{"compound": "wurtzite AlSb", "space_group": "P63mc", "system": "temperature: 300, bands: hse06, carriers: holes, doping: 19", "measured": "AlSb (ZnS type, F-43m): hole mobility = 420 cm²/(V s)", "method": "AMSET (r2SCAN's bands fitted to HSE06's, with spin-orbit coupling)", "AMSET-calculated hole mobility μh at 300 K [cm² V⁻¹ s⁻¹]": 628, "AMSET-calculated p-type mobility at 300 K along the axis with the second-highest mobility [cm² V⁻¹ s⁻¹]": 818, "POP share of the total hole scattering rate at 300 K (pure crystal) [%]": 88, "polar optical phonon scattering rate of holes in the pure crystal at 300 K [per ps]": 6.9, "hole mobility at p = 10¹⁹ cm⁻³ and 300 K (AMSET) [cm² V⁻¹ s⁻¹]": 174, "AMSET-predicted p-type electrical conductivity at a carrier density of 10¹⁹ cm⁻³ and T = 300 K [S/cm]": 279}